First-principles data

When an In atom (neighbours O at 2.04, 2.07, 2.12, 2.15 and 2.18 Å; nearest metal In at 3.14 Å; 2.37 Å from the defect) at an O vacancy (charge +2; the missing O was bonded to 2 In and 1 Ga; nearest metals In at 2.4 Å, Ga at 2.6 Å, Ga at 2.8 Å, In at 3.0 Å and Ga at 3.2 Å) in amorphous multicomponent oxide with In, Ga and Zn cations in a mole ratio of 1:2:1 is calculated with HSE06 ΔSCF on r2SCAN geometries (remark: not checked against measurements; a learned potential made the glass; without the cell's charged background, about 0.2 eV higher per unit of positive charge), the ΔBE(In 3d) relative to the In mean in the defect-free film is 0.02 eV.
When an In atom (neighbours O at 2.01, 2.08, 2.27 and 2.28 Å; H at 1.87 Å; nearest metal Zn at 2.99 Å; 1.87 Å from the defect) at an O vacancy holding one H (charge +1; as H on metal; the missing O was bonded to 4 In; nearest metals In at 2.1 Å, In at 2.2 Å, In at 2.2 Å, In at 2.4 Å and Zn at 3.5 Å) in amorphous In-Zn oxide (In:Zn = 1:1) is calculated with LAK ΔSCF on r2SCAN geometries (remark: not checked against measurements; a learned potential made the glass; without the cell's charged background, about 0.2 eV higher per unit of positive charge), the ΔBE(In 3d) relative to the In mean in the defect-free film is 0.16 eV.
When a metal with a share of the trapped electrons at an O vacancy holding one H (charge -1; with two electrons trapped on metals) in amorphous multicomponent oxide with In, Ga and Zn cations in a mole ratio of 2:3:1 is calculated with r2SCAN ΔSCF (remark: not checked against measurements; a learned potential made the glass; without the cell's charged background, about 0.2 eV higher per unit of positive charge; most sites may ionize in a larger cell; some sites include a lasting rearrangement of the glass; most sites are probably less stable than at charge +1), the In 3d XPS binding-energy shift from the element's average in the defect-free film (mean over 5 In-occupied sites) is -0.30 eV, the ΔE_B(In 3d) relative to the In average in the defect-free film (minimum of 5 In sites) is -0.70 eV and the In 3d core-level binding energy shift relative to the In average in the defect-free film (maximum over 5 sites where the atom is In) is 0.21 eV.
When a substitutional Sb impurity at the Ga site in CuAu-I ordered In0.5Ga0.5As (In and Ga in alternate (001) planes (the real alloy is mostly random), charge +2, atom: In with 4 As at 2.61 to 2.67 Å, 4.2 Å from the defect) is calculated with HSE06 ΔSCF on r2SCAN geometries (remark: such values missed their lab check, which had only other elements; one k-point can split like atoms by about 0.3 eV), the In 3d binding energy shift with respect to the pristine bulk is 0.49 eV.
We ran LAK ΔSCF on r2SCAN geometries on an In atom (with a share of the trapped electrons; neighbours O at 2.08, 2.09 and 2.20 Å; nearest metal In at 2.75 Å; 2.76 Å from the defect) at interstitial H (charge -1; as a hydroxyl; nearest metals Zn at 2.4 Å, Ga at 2.4 Å, Zn at 2.5 Å, In at 2.7 Å and In at 2.8 Å) in amorphous InGaZnO4 (remark: not checked against measurements; a learned potential made the glass; metals trap two of the electrons, and in HSE06 such forms are almost never as stable as charge +1; without the cell's charged background, about 0.2 eV higher per unit of positive charge) and found that its ΔBE(In 3d) relative to the In mean in the defect-free film is -0.32 eV.
When an In atom (with a share of the trapped electrons; neighbours O at 2.13, 2.13 and 2.14 Å; nearest metal Zn at 2.92 Å; 2.63 Å from the defect) at an O vacancy holding one H (charge -1; as H on metal; the missing O was bonded to 4 In; nearest metals In at 2.2 Å, In at 2.4 Å, In at 2.5 Å, In at 2.6 Å and In at 2.6 Å) in amorphous multicomponent oxide with In, Ga and Zn cations in a mole ratio of 10:1:1 is calculated with LAK ΔSCF on r2SCAN geometries (remark: not checked against measurements; a learned potential made the glass; it may ionize in a larger cell; metals trap two of the electrons, and in HSE06 such forms are almost never as stable as charge +1; without the cell's charged background, about 0.2 eV higher per unit of positive charge), the ΔBE(In 3d) relative to the In mean in the defect-free film is -0.18 eV.
We ran HSE06 ΔSCF on r2SCAN geometries on an In atom (neighbours O at 2.06, 2.08, 2.17, 2.20 and 2.23 Å; nearest metal Zn at 2.90 Å) in amorphous indium-zinc oxide (1:2 In:Zn) (defect-free, quenched sample 2) (remark: not checked against measurements; a learned potential made the glass) and found that its ΔBE(In 3d) relative to the In mean in the defect-free film is 0.23 eV.
We ran LAK ΔSCF on r2SCAN geometries on an In atom (neighbours O at 2.07, 2.09, 2.11, 2.11 and 2.23 Å; nearest metal Zn at 3.10 Å) in amorphous indium-zinc oxide (5:1 In:Zn) (defect-free, quenched sample 2) (remark: not checked against measurements; a learned potential made the glass) and found that its ΔBE(In 3d) relative to the In mean in the defect-free film is 0.03 eV.